First-principles data

Q: What does HSE06 give for a sheet of MoSeTe (two layers, turned 180°, Se over Te)?
A: The computed band gap Eg is 1.21 eV.